PBEsol predicts that the (11-20) surface of intermetallic Pd$_{2}$Ni$_{2}$AgIn$_{5}$ [No. 156] (6.6 Å slab) has a surface energy per unit area of 1.07 J m⁻².
r2SCAN gives the (110) surface of intermetallic NiCuAl$_{2}$ [No. 225] (4.1 Å slab) a mean nearest-neighbour distance of 2.475 Å, a z$_{max}$ − z$_{min}$ of the slab's atomic positions of 2.105 Å and a shortest interatomic distance d$_{min}$ of 2.459 Å.